Computed values

An O atom (bonded to 4 In; 3.28 Å from the defect) at interstitial H (charge +1; as a hydroxyl; nearest metals In at 2.5 Å, In at 2.7 Å, Ga at 2.7 Å, In at 2.8 Å and In at 2.9 Å) in amorphous 10:1:1 indium-gallium-zinc oxide was studied in LAK on r2SCAN geometries (remark: such values missed their lab check; a learned potential made the glass; includes a lasting rearrangement of the glass; the sign means little, as η is near 1), where its oxygen-17 quadrupolar coupling C_Q equals -1.61 MHz.
Within ωB97M-V//ωB97X-D3(BJ), the gas-phase DEA reaction CH2FCH2F + e⁻ → CH2FCH2 + F⁻ (parent molecule: 1,2-difluoroethane) (remark: not checked against measurements) is found to have a thermodynamic threshold (T = 0 K) of 1.46 eV.
Within DFT (PBEsol), Ag_3 on clean MgO(100) (before reaction with the surface) (remark: the same calculation in r2SCAN+rVV10 missed its lab check; the flat form isn't level) is found to have an energy of the heaped or upright form less the flat-lying form of -0.22 eV.
Within HSE06-D3(BJ)//r2SCAN+rVV10, the etch step (*O)SiF3 + HBr(g) → *OH + SiBrF3(g) (HBr breaking the last Si-O back bond; once the site has reacted with 2 HF) on α-cristobalite SiO2(101) with 4.9 single silanols per nm² (1.63 nm² cell) is found to have a calculated E_gap (thin slab, incl. surface states, before reaction) of 7.73 eV, a vacuum-aligned HOMO level of the starting slab of -9.20 eV, a lowest unoccupied level of the slab relative to the vacuum level before reaction of -1.47 eV, a calculated electronic band gap of the thin slab model at the end of the step, including surface states, with any evolved gas removed of 7.70 eV, a top of the slab's occupied states relative to vacuum at the end of the step, with any evolved gas removed of -9.09 eV and a bottom of the slab's unoccupied states relative to vacuum at the end of the step, with any evolved gas removed of -1.39 eV.
CH3 adsorbate on a hydroxylated monoclinic HfO2(-111) surface with terminal and bridging OH coverages of 2.3 and 2.3 per nm², respectively (coverage 0.76 × 10¹⁴ cm⁻², molecular state) was studied in r2SCAN+rVV10, where its net atoms-in-molecules (Bader) charge on the adsorbate equals 0.02 e, its vacuum level shift upon adsorption equals -0.14 eV and its adsorbate spin magnetic moment from Hirshfeld partitioning (absolute value) equals 0.82 μB.
Within transition-state theory on optB88-vdW//r2SCAN+rVV10 (no better than guessing on published processes), the initial uptake of tricarbonyl(trimethylenemethane)ruthenium after the inhibitor acetic acid (100 Pa; a full layer wherever it stays) on bare TiN(100) versus amorphous Si3N4 with 4.3 NH2 and 4.3 NH per nm² (precursor at 10 Pa) (remark: r2SCAN+rVV10 missed its lab check on sticking probabilities; first steps on ideal surfaces, not a film's selectivity; one patch of a glass that a learned potential made; the slab has a lower form; this approach missed its lab check on selectivity; uptake on Si3N4 is rough; uptake on TiN(100) may be too low) is found to have a lg of the uptake rate on TiN(100) relative to that on Si3N4, at 150 °C of -22.5, a lg of the uptake rate on TiN(100) relative to that on Si3N4, at 250 °C of -18.6 and a lg of the uptake rate on TiN(100) relative to that on Si3N4, at 350 °C of -15.9.
B at the Ir(111)/α-Al2O3(0001) coincidence interface with Al-terminated α-Al2O3 (solute coverage 1 atom per 0.77 nm², 3:1 coincidence cell, 30° rotation, Al2O3 strained -1.1% and -1.1%) was studied in DFT (r2SCAN) (remark: not checked against measurements; an idealized interface, with no sites tried inside the Al2O3; the cell's two interfaces act on each other across the thin layer), where its min E_seg vs. interstitial solute in bulk Ir (E_seg < 0: segregation favored) equals -1.36 eV.
The reaction H* + H* → H2(g) (recombinative desorption) at neighbouring atoms of two dimers in one row (Si-H and Si-H) on otherwise clean Si(001)-2×1, strained by −3.0% in its plane (2.22 nm² cell) was studied in RPBE//r2SCAN+rVV10 (remark: not checked against measurements; a state with two lone dangling bonds may have a lower, spin-polarized form), where its ΔE to the non-interacting products (reaction energy) equals 1.19 eV, its reaction energy, final state = products on the surface before desorption equals 1.22 eV and its E_des of the gaseous product equals -0.03 eV.
Within LAK on r2SCAN geometries, an In atom (bonded to 6 O at 2.11 to 2.27 Å) in amorphous In-Zn-O with In:Zn = 2:1 (pristine, quenched model 1) (remark: such values missed their lab check, which had only other elements; a learned potential made the glass) is found to have a quadrupole coupling constant C_Q of ¹¹⁵In of 189 MHz.
Within hybrid DFT (HSE06), an unbroken, regular In-O bond in the vicinity of the a-SiO2-on-a-InGaZnO4 interface (model no. 2) (0.4 Å into the amorphous SiO2 from interface 1, total charge 0, reaction: In-O + H2O → In-OH + H-O) (remark: one path at one site in one model; the bonds that change differ from those named; an end point may not be fully relaxed; may include a change elsewhere in the stack; not checked against measurements) is found to have a saddle-point energy relative to the neutral site and H2O at infinite separation of 2.08 eV and an E_FS − E(site⁰) − E(H2O, gas) of 1.89 eV.
The reaction InCp → In* + C5H5* (InCp = (cyclopentadienyl)indium) on bare Mo(110) (1.12 nm² cell) was studied in optB88-vdW//r2SCAN+rVV10 (remark: r2SCAN+rVV10 missed its lab check on barriers; a higher saddle may lie on the way), where its E_TS relative to the separated reactants equals -2.23 eV.
A surface Ti atom (bonded to 9 Si, and to N of the adsorbate; 2.1 Å below the adsorbate-free surface's top heavy atom) beside reacted NF3 (split into N (on Si and Ti), F (on Si) and 2 × F (on Ti)) on bare TiSi2 (001) substrate (C54 phase) (areal coverage of 0.64 per square nanometer) was studied in r2SCAN ΔSCF on r2SCAN+rVV10 geometries (remark: its lab check passed, but had no case like this; the thin slab distorts; the surface is metastable, as it has a lower form; other products may be lower), where its ΔE_B(Ti 2p3/2) relative to the substrate line equals 0.30 eV, its initial-state Ti 2p3/2 chemical shift referenced to the substrate signal equals 0.47 eV and its Ti 2p3/2 core-level shift from the substrate line (final-state part only) equals -0.17 eV.
Zr substitution at W paired with a neighbouring H adatom, free-standing 2D 2H-WSe2 was studied in r2SCAN+rVV10 (remark: the same atoms are lower as another defect; not checked against measurements), where its formation energy when neutral (from hcp Zr, H2 gas and bcc W) equals -0.72 eV.
Within PBE0-D3(BJ)//ωB97X-D3(BJ), the gas-phase dissociative ionization e⁻ + Te(SiH3)Cl → Te(SiH3) + Cl⁺ + 2 e⁻ (remark: not checked against measurements) is found to have a thermodynamic threshold (T = 0 K) of 15.51 eV.
An O atom (bonded to 2 Ga and 1 Zn; 3.00 Å from the defect) at interstitial H (charge +1; as a hydroxyl; nearest metals In at 2.6 Å, Ga at 2.7 Å, Zn at 2.7 Å, Zn at 2.8 Å and Ga at 3.0 Å) in glassy InGaZnO4 was studied in HSE06 on r2SCAN geometries (remark: such values missed their lab check; a learned potential made the glass), where its oxygen-17 quadrupolar coupling C_Q equals 5.23 MHz.
Within r2SCAN-D4//ωB97X-D3(BJ), the gas-phase dissociation TaF4(OtBu) → TaF4 + OtBu (remark: not checked against measurements) is found to have a BDE at 0 K of 4.71 eV.
the gas-phase dissociative electron attachment e⁻ + Si(O)Me → SiO⁻ + CH3 was studied in r2SCAN-D4//ωB97X-D3(BJ) (remark: not checked against measurements), where its thermodynamic threshold (T = 0 K) equals 0.80 eV.
Within detailed balance with unit sticking on optB88-vdW//rev-vdW-DF2, CH3NH2 adsorbed on Si-terminated t-MoSi2(112) (remark: the same calculation in rev-vdW-DF2 missed its lab check on binding energies) is found to have a log10 k_des(200 °C) in s⁻¹ of 4.4, a log10 k_des(300 °C) in s⁻¹ of 6.4 and a log10 k_des(400 °C) in s⁻¹ of 7.9.
Within PBE0-D3(BJ), the gas-phase reaction Sn(nPr)Cl3 → SnCl3 + nPr is found to have a bond dissociation enthalpy, ΔH_298 of 265.3 kJ mol⁻¹ and a reaction entropy at a temperature of 298 K and a pressure of 1 bar of 187 J/(mol K).
Within r2SCAN+rVV10, Hf(NMe2)4 adsorbed on fluorinated anatase TiO2(101), with 5.2 terminal F and 5.2 bridging F per nm² (coverage 0.86 × 10¹⁴ cm⁻², molecular state) (remark: the gap nearly closes, so it's sensitive to the cell and method; at best metastable, as a reacted form is lower in r2SCAN+rVV10) is found to have a net atoms-in-molecules (Bader) charge on the adsorbate of 0.96 e, a vacuum level shift upon adsorption of -2.49 eV and an adsorbate spin magnetic moment from Hirshfeld partitioning (absolute value) of 0.98 μB.
Within a collision-limit estimate on r2SCAN-D4//PBE0-D3(BJ), the gas-phase reaction GeMe3(SH) → GeMe3 + SH (remark: not checked against measurements) is found to have a log₁₀ of the upper-bound high-pressure-limit rate coefficient in s⁻¹ at 200 °C of -19.9, a log₁₀ of the upper-bound high-pressure-limit rate coefficient in s⁻¹ at 300 °C of -13.4 and a log₁₀ of the upper-bound high-pressure-limit rate coefficient in s⁻¹ at 400 °C of -8.9.
Within B2GP-PLYP-D3(BJ)//ωB97X-D3(BJ), the gas-phase dissociative electron attachment e⁻ + SnMeF2 → SnF2 + CH3⁻ (remark: not checked against measurements) is found to have a thermodynamic threshold (T = 0 K) of 0.72 eV.
The etch step (*N)2SiF2 + HF(g) → (*N)SiF3 + *NH (HF breaking the Si-N back bond; once the site has reacted with 1 HF) on amorphous Si3N4 with 4.3 F and 4.3 NH per nm² (at the Si that starts bonded to F at 1.58, F at 1.58, N at 1.72 and N at 1.74 Å, whose 1.72 Å bond breaks, 1.16 nm² cell) was studied in HSE06-D3(BJ)//r2SCAN+rVV10 (remark: its edge-sharing tetrahedra may be unusually reactive; one patch of a glass that a learned potential made; one site of one small amorphous model; the surface is metastable, as it has a lower form), where its calculated energy gap E_g of the thin slab with its surface states after reaction, before product desorption equals 5.08 eV.
the gas-phase dissociative electron attachment e⁻ + BMe2Et → BMeEt⁻ + CH3 was studied in PBE0-D3(BJ)//ωB97X-D3(BJ) (remark: not checked against measurements), where its thermodynamic threshold (T = 0 K) equals 4.28 eV.
wurtzite AlN co-doped with Mg (16.7% of cation sites) and Ti (16.7% of cation sites) ((0001) layer biaxially strained by -2%, one Al32Mg8Ti8N48 quasirandom cell, no configurational averaging) was studied in DFT (r2SCAN) (remark: the same calculation in r2SCAN+rVV10 missed its lab check), where its ε_xx^∞ (x ⊥ c) equals 4.91 and its electronic contribution-only relative permittivity ε_∞,33, 3 ∥ c equals 5.20.
the gas-phase ion-pair formation e⁻ + EtCHO → CH3CHCHO⁺ + H⁻ + e⁻ (parent molecule: propanal) was studied in r2SCAN-D4//ωB97X-D3(BJ) (remark: not checked against measurements), where its thermodynamic threshold (T = 0 K) equals 11.70 eV.
Within r2SCAN+rVV10, the reaction P-O + H2 → P-H + H-O of one molecule with one P-O bond in P-doped amorphous SiO2 (PSG) with eight Si atoms for every P atom (simulation cell Si32P4O74) (one reaction site chosen for a low transition state: 1.55 Å bond, attacked P 4-fold coordinated by O, leaving O linked to 1 P and 1 Si at 147° from the bond) (remark: not checked against measurements; the glass is a bond-switching model) is found to have a relative energy ΔE of the reactant complex (free gas + empty glass = 0) of -0.03 eV.
Within transition-state theory on r2SCAN+rVV10, the reaction Si-H + NH3 → Si-NH2 + H2 of one molecule with one Si-H bond in hydrogenated amorphous silicon carbide (a-SiC:H, 42 at.% H, Si40C44H60 cell) (scissile bond 1.49 Å, one site picked for a low-lying TS, Si reaction center bound to 1 H and 3 C, departing H bound to 1 Si) (remark: not checked against measurements; the glass is a bond-switching model; the highest of 2 saddles; rough, as the saddle's unstable mode wasn't resolved; no tunnelling or back reaction) is found to have a log10 prefactor (s⁻¹, incl. ZPE term, 900 °C) of 10.5.
Within G0W0 from r2SCAN + r2SCAN relaxation energies, Ag on Zr's site in monoclinic ZrO2 (space group P21/c) (remark: less sure for a partly filled d or f shell; a charge may not be stable; the host's gap may be too narrow; not converged with the cell's size; not checked against measurements) is found to have a (+/0) thermodynamic transition level above the valence band edge of 0.85 eV.
Within B2GP-PLYP-D3(BJ)//ωB97X-D3(BJ), the gas-phase reaction e + SiH → Si⁺ + H + 2e (remark: not checked against measurements) is found to have a thermodynamic threshold (T = 0 K) of 10.99 eV.
Within scalar-relativistic CCSD(T), a pair of neutral Na and Sc atoms in vacuum (head-on approach along the lowest potential curve found, at the stated c.m. energy) (remark: not checked against measurements) is found to have a closest-approach distance at 1000 eV of 0.4089 Å and a closest-approach distance at 3000 eV of 0.2504 Å.
An In atom (neighbours O at 2.08, 2.13, 2.18, 2.28, 2.29 and 2.30 Å; nearest metal In at 3.26 Å; 4.43 Å from the defect) at an O vacancy (charge +1; the missing O was bonded to 2 In and 2 Ga; nearest metals Ga at 1.8 Å, Ga at 2.2 Å, In at 2.5 Å, In at 2.6 Å and In at 3.6 Å) in amorphous In-Ga-O with In:Ga = 3:1 was studied in LAK on r2SCAN geometries (remark: a learned potential made the glass; it may ionize in a larger cell; this form is never the stable one in HSE06), where its s-projected atomic spin population (PAW sphere) equals 0.003 electrons, its spin-up minus spin-down p occupancy of the atom's PAW sphere equals 0.001 electrons and its d spin density integrated over the atom's PAW sphere equals 0.000 electrons.